Computed values

## the gas-phase abstraction AlCl3 + GeH3 → AlCl2 + GeH3Cl
ωB97X-D3(BJ) results
Al-Cl distance (reacting bond in the first reactant): 2.07 Å
Al-Cl Mayer bond order (reacting bond in the first reactant): 1.27
Hirshfeld charge on the Al in the first reactant: 0.54 e

## gas-phase ligand exchange Ni(acac)2 + Al(CH3)2Cl → Ni(acac)Cl + Al(acac)(CH3)2, acac: acetylacetonate
ωB97X-D3(BJ) results
Al-Cl distance (reacting bond in the second reactant): 2.11 Å
Al-Cl Mayer bond order (reacting bond in the second reactant): 1.14
Hirshfeld charge on the Al in the second reactant: 0.58 e